Computed values

1. vacuum-separated HfO₂ (001) slab containing 12 cation planes and constructed from the non-centrosymmetric orthorhombic structure (space group Pca2_1), Ps along c, 1 × (OH⁻ on the + face, H⁺ on the − face) adsorbed per cell of area 26 Å²: one-shot HSE06 on r2SCAN+rVV10 orbitals and geometries (remark: not checked against measurements; rough, as the bare film leaves this phase) formation energy per pair of surface charges from the clean film and H₂O (negative when energetically favoured) -0.613 eV
2. Mg on Ga's site in free-standing monolayer GaS: rev-vdW-DF2 equilibrium charge state at midgap -1 e
3. Cu3Au-type ZrPt₃: GGA-PBEsol unit-cell parameter a 3.997 Å [experiment: a = 3.99 Å]
4. the gas-phase reaction Co(iPr-amd)2 → Co(iPr-amd)(CH3) + CH3CH(CH3)NC(CH3)NCHCH3, iPr-amd: N,N'-diisopropylacetamidinate: RPBE//PBE0-D3(BJ) (remark: not checked against measurements) ΔH_rxn at 298 K 157.2 kJ mol⁻¹
5. a-SiOCN containing 11 at.% H (Si₄₀O₄₀N₁₈C₁₀H₁₄ cell), reaction Si-C + NH3 → Si-NH2 + H-C of one molecule with one Si-C bond, for one 1.88 Å bond taken as typical, with C (coordinated to 2 H and 2 Si, at 106°, 106° and 129° to the bond) displaced from the attacked Si (coordinated to 2 O, 1 N and 1 C): PBE0-D3(BJ) on r2SCAN+rVV10 geometries (remark: not checked against measurements; the glass is a bond-switching model) ΔE(free molecule + empty glass → pre-reaction complex) -0.01 eV
6. gaseous SnH3(SMe), name: trihydrido(methanethiolato)tin: ωB97M-V//ωB97X-D3(BJ) contribution of tin 5p atomic orbitals to the molecular orbital holding the excess electron in the relaxed anion 38 %, contribution of sulfur 3p atomic orbitals to the molecular orbital holding the excess electron in the relaxed anion 26 %, contribution of tin 5s atomic orbitals to the molecular orbital holding the excess electron in the relaxed anion 16 %, contribution of hydrogen 1s atomic orbitals to the molecular orbital holding the excess electron in the relaxed anion 14 %, r_rms (added-electron orbital, anion at its optimized geometry) 2.4 Å
7. silicon–tin neutral-atom pair in isolation, lowest electronic state found, classical scattering, repulsive part of the potential, vs. center-of-mass energy: scalar-relativistic PBE0 (remark: not checked against measurements; the basis may hold a barely bound electron too tightly) transport cross-section σtr at E = 3000 eV 0.583 Å²
8. amorphous In-Ga-Zn-O (In:Ga:Zn = 1:3:2), Ga atom (bonded to 4 O; 3.67 Å from the defect) at interstitial H (charge +1; as a hydroxyl; nearest metals Zn at 2.4 Å, Ga at 2.4 Å, In at 2.7 Å, Zn at 3.1 Å and In at 3.1 Å): HSE06 on r2SCAN geometries (remark: such values missed their lab check; a learned potential made the glass) NQCC C_Q for Ga-71 10.1 MHz